Computed values

Formula  Symmetry  Case  Method  Remark  Result
monoclinic C13H10N4S5  #5  -  r2SCAN+D3(BJ)  -  mass density 1.627 g cm⁻³; mean nearest-neighbour (NN) spacing 1.234 Å; a-axis length 21.20 Å; lattice constant b 5.629 Å; unit-cell edge length c 6.635 Å; cell angle beta (conventional cell) 99.53 degrees
cubic Ag1 F6 In1 V1  #216  -  LDA  -  atomic volume 16.1 Å3/atom
triclinic C14H8AuBi6O2  #2  at a pressure of 3 GPa  rVV10  -  atomic volume 13.6 Å3/atom
BiPb2TaO6  I4/m  -  mTASK  -  calculated minimum direct energy gap 2.941 eV
Ga3AuO6  P-1  on the lattice of Sc3AuO6  r²SCAN  -  harmonic average of the effective mass of holes over crystal directions 2.472 m_0
cubic Fe1 In3 Mg1  #221  -  PET-OMat-S (machine-learned potential)  not the ground state  lowest zone-center optical phonon frequency (negative if imaginary) 29.62 1/cm
hexagonal B1 In1 N2  #187  lattice fixed to that of GaBN2  HSE06  -  calculated band gap Eg 0.00 eV
SiH3Cl  Cmc21  at 1 GPa  HSE06+D3  -  calculated minimum direct energy gap 6.872 eV